TaN (tantalum mononitride) (P-62m, hexagonal), ε-phase structure, in shear on (01-10) along [2-1-10], other stresses relaxed by r2SCAN (remark: this method missed its lab check) → theoretical shear strength at the first true-stress peak 36.2 GPa, theoretical shear strength normalised by the shear modulus 0.210
gaseous NbF5(thf)⁻, doublet, anion of: pentafluoro(tetrahydrofuran)niobium by ωB97X-D3(BJ) → largest F–Nb–O bond angle 179 deg
lone tantalum (Ta) atom on free-standing pristine monolayer 1H-MoS2, lattice stretched 6% in both in-plane directions, at the transition state for passing through by r2SCAN+rVV10 (remark: the top is a crossing of two electronic states) → distance of the atom from the monolayer mid-plane 1.11 Å, Bader charge of Ta 1.55 e, Hirshfeld magnetic moment of Ta 0.04 μ_B, net spin moment 1 μ_B, nearest-neighbor Ta–S distance 2.32 Å, nearest-neighbor Ta–Mo distance 2.59 Å
amorphous In-Ga-Zn oxide (In:Ga:Zn = 1:1:2), O atom (bonded to 1 In and 3 Zn at 1.87 to 2.16 Å), defect-free, quenched sample 7 by r2SCAN (remark: such values missed their lab check; a learned potential made the glass) → ¹⁷O QCC (C_Q) 2.07 MHz, EFG tensor asymmetry 0.60
α-cristobalite SiO2(101) surface with 4.9 single silanols/nm², etch step (*O)SiF3 + HCl(g) + H2O(g) → *OH + H2O(g) + SiClF3(g) (HCl breaking the last Si-O back bond, with H2O as the proton's relay; once the site has reacted with 2 HF), 1.63 nm² cell by RPBE//r2SCAN+rVV10 (remark: r2SCAN+rVV10 missed its lab check on barriers; a higher saddle may lie on the way; a proton is already shared or passed in the adsorbed state; the saddle covers only a later part of the step; the saddle may be that of another motion) → E_act (adsorbed reactants → TS) 1.40 eV, overall Ea (max. rise from any state to a later one, incl. desorption) 1.40 eV
rutile germania, Ni substitutional on Ge (Ni_Ge), charge 0, atom: Ge with 6 O at 1.87 to 1.91 Å, 2.9 Å from the defect by r2SCAN → net Bader charge on Ge in the ground state 2.58 e, shift in the QTAIM atomic charge of Ge from its value in the defect-free crystal 0.00 e
4H-silicon carbide, Ir substitutional on Si (Ir_Si), 4H polytype, charge 0, spin 1/2, on the hexagonal site of Si, about Cs symmetry, nucleus: C with 3 Si at 1.86 to 1.90 Å and 1 Ir at 1.99 Å, 1.99 Å from the atom with the most spin, mean of 2 alike by HSE06 → isotropic HFCC for ¹³C -2.86 MHz, b(¹³C) (where A∥ = a + 2b) 5.10 MHz, N↑ − N↓ in the atom's Voronoi cell 0.055 electrons, l = 1 component of the spin population in the atom's PAW sphere 0.017 electrons
Si–O bond cleavage in Si(OSiH3)F2-OSiH3 (a cluster model of SiO2) by aqueous NH2OH attacking through its O atom, 3 further explicit waters, etchant at 1 mol/L, associative path by ωB97M-V/SMD//B3LYP-D4 (remark: this method missed its lab check) → largest free energy barrier at 25 °C measured from the reactants or any preceding minimum 49.5 kJ/mol
Rh (rhodium metal) (Fm-3m, cubic), large two-dimensional adatom island on the (110) face, unreconstructed, Wulff shape at 0 K from the step along [1-10], the step along [1-12] and the step along [001] by LDA on rescaled PBEsol geometries (remark: the same calculation in r2SCAN+rVV10 missed its lab check; not converged with the slab's thickness or the k-mesh; sensitive to numerical error, as the lowest step costs so little) → island aspect ratio (maximum width/minimum width) 303.19, total length of steps along [1-10], normalized to the island perimeter 100 %, total length of steps along [1-12], normalized to the island perimeter 0.0 %, total length of steps along [001], normalized to the island perimeter 0.0 %
Ni(C2H5)Cl(ads) → Ni(C2H4)Cl(ads) + H(ads) on Al-terminated NiAl(100) by optB88-vdW//rev-vdW-DF2 (remark: the same calculation in rev-vdW-DF2 missed its lab check; the barrier may be too low, as DFT didn't follow the whole path) → forward barrier Ea,fwd, referenced to the adsorbed reactant 0.42 eV
the reaction Sc(acac)3(g) + SiH4(g) → ScSi(s) + 9/2 C2H2(g) + 6 CO(g) + 8 H2(g), acac: acetylacetonate by ωB97M(2) with measured sublimation enthalpies and rev-vdW-DF2's formation energy of the solid (remark: the same calculation in ωB97M-V missed its lab check) → reaction enthalpy at 298 K 20.65 eV
amorphous oxide of In and Ga in the atomic ratio 1:1, O atom (bonded to 3 In and 1 Ga at 2.03 to 2.32 Å), defect-free, quenched sample 8 by r2SCAN (remark: such values missed their lab check; a learned potential made the glass) → ¹⁷O QCC (C_Q) -3.11 MHz, EFG tensor asymmetry 0.38
near-interface As dangling-bond trap with Al, Ga and In back bonds (one of each) for Al2O3 on As-terminated In0.5Ga0.5As(001), 1.1 Å into the In0.5Ga0.5As from interface 1, the upper As-terminated (001) face of In0.5Ga0.5As against Al2O3, total charge 0, reaction: As-H + H2O → As-OH + H2 by r2SCAN+rVV10 (remark: one path at one site in one model; an end point may not be fully relaxed; may include a change elsewhere in the stack; the path dips below its end; not checked against measurements) → energy of the reaction end point, taking the isolated charge-neutral passivated site plus H2O(g) as zero 1.00 eV
orthorhombic-phase (100) Hf0.5Zr0.5O2 on top of a-SiO2, Si atom (bonded to 4 O at 1.60 to 1.65 Å; 3.0 Å from the defect's centre; 1.0 Å into the amorphous SiO2 from the interface) at an O vacancy with 2 La in place of Hf and Zr beside it (charge 0; 0.8 Å into the orthorhombic Hf0.5Zr0.5O2 from the interface) in a stack by PBEsol ΔSCF on HSE06 geometries (remark: atoms' shifts narrowly missed their lab check; one small model of the interface; the alloy is an ordered stand-in; includes a wider rearrangement of the stack; atoms move off their sites; the frozen core made Si's shifts 12% too large in test molecules) → Si 2p core-level shift with respect to the mean binding energy in the interior of a-SiO2 without the defect 0.37 eV, initial-state (IS) core-level shift ΔEIS of Si 2p, with the mean binding energy inside the defect-free amorphous SiO2 taken as zero 0.78 eV, final-state contribution to the Si 2p core-level shift relative to the mean line inside defect-free amorphous SiO2 -0.41 eV
surface-hydroxylated (0001) α-Al2O3 (areal density of bridging OH = 15.3 nm⁻²), C atom (in a molecule with no bond to the surface; bonded to 3 H and C) of intact adsorbed BuOH, coverage 0.73 per nm² by HSE06 ΔSCF on r2SCAN+rVV10 geometries → C 1s core-level binding energy (CLBE, from the surface's pre-adsorption vacuum level, aligned to one measured peak) 289.71 eV
three-coordinated Si defect (2 × Si, 1 × O neighbors) near the interface of Si(001) with HfO2, 0.6 Å into the Si from interface 2, the lower (001) face of Si against HfO2, total charge -1, reaction: Si-H → bare Si + H in a nearby bond by HSE06 (remark: one path at one site in one model; a carrier stays in the bands, so the reacting atoms have another charge; this method missed its lab check) → ΔE‡ (forward) 2.66 eV, energy of the transition state relative to the final state 0.51 eV, ΔE_rxn 2.14 eV